DFT results

Q: What does r2SCAN meta-GGA give for orthorhombic CoLiN (space group Pnma, No. 62)?
A: The quadrupole coupling size (Co) is 68.7 MHz, the highest NQR line (Co) is 13.5 MHz, the field gradient Vzz (N) is 1.37 ×10²¹ V/m², the field gradient's asymmetry (N) is 0.45, the quadrupole coupling size (N) is 0.679 MHz and the highest NQR line (N) is 0.586 MHz.

Q: What does r2SCAN meta-GGA give for monoclinic InKRb2F6?
A: The quadrupole coupling size (K) is 0.487 MHz, the highest NQR line (K) is 0.259 MHz, the field gradient Vzz (In) is 0.53 ×10²¹ V/m², the field gradient's asymmetry (In) is 0.76, the quadrupole coupling size (In) is 9.91 MHz and the highest NQR line (In) is 1.57 MHz.

Q: What does r2SCAN+rVV10 give for orthorhombic CaSr2P2 (space group Ibam, No. 72)?
A: The quadrupole coupling size (Ca) is 2.20 MHz, the highest NQR line (Ca) is 0.422 MHz, the field gradient Vzz (P) is -1.19 ×10²¹ V/m² and the field gradient's asymmetry (P) is 0.06.

Task: estimate the r2SCAN meta-GGA result for orthorhombic GaIr2Zr2 (space group Immm, No. 71).
Answer: quadrupole coupling size (Ga) 56.7 MHz and highest NQR line (Ga) 30.5 MHz

Q: What does r2SCAN meta-GGA give for tetragonal Al4Ti2Zr (space group I4/mmm, No. 139)?
A: The quadrupole coupling size (Ti) is 18.4 MHz, the highest NQR line (Ti) is 3.93 MHz, the field gradient Vzz (Al) is -2.34 ×10²¹ V/m², the field gradient's asymmetry (Al) is 0.14, the quadrupole coupling size (Al) is 8.31 MHz and the highest NQR line (Al) is 2.48 MHz.

Task: estimate the r2SCAN meta-GGA result for tetragonal ZnRh9Cr2 (space group P4/mmm, No. 123).
Answer: quadrupole coupling size (Zn) 2.26 MHz and highest NQR line (Zn) 0.678 MHz

Q: What does r2SCAN+rVV10 give for Tl2(OH)Br (space group P21/m)?
A: The quadrupole coupling size (H) is 0.292 MHz, the highest NQR line (H) is 0.220 MHz, the field gradient Vzz (Br) is -4.63 ×10²¹ V/m², the field gradient's asymmetry (Br) is 0.91, the quadrupole coupling size (Br) is 34.6 MHz and the highest NQR line (Br) is 19.5 MHz.

Q: What does r2SCAN meta-GGA give for monoclinic GaCaGe3 (space group P21/m, No. 11)?
A: The quadrupole coupling size (Ga) is 6.26 MHz and the highest NQR line (Ga) is 3.15 MHz.

Q: What does r2SCAN meta-GGA give for La2CrIr3As4 (space group P-4m2)?
A: The quadrupole coupling size (Cr) is 8.96 MHz and the highest NQR line (Cr) is 4.48 MHz.

Task: estimate the r2SCAN+rVV10 result for PbBrCl (space group R-3m).
Answer: quadrupole coupling size (Cl) 5.47 MHz and highest NQR line (Cl) 2.73 MHz

Q: What does r2SCAN meta-GGA give for orthorhombic In2BaGe (space group Cmcm, No. 63)?
A: The quadrupole coupling size (Ge) is 13.5 MHz and the highest NQR line (Ge) is 2.24 MHz.

Task: estimate the r2SCAN meta-GGA result for tetragonal Ru5Ti2GeB2 (space group P4/mbm, No. 127).
Answer: quadrupole coupling size (Ge) 32.9 MHz, highest NQR line (Ge) 5.48 MHz, field gradient Vzz (B) 0.15 ×10²¹ V/m², field gradient's asymmetry (B) 0.22, quadrupole coupling size (B) 0.147 MHz and highest NQR line (B) 0.074 MHz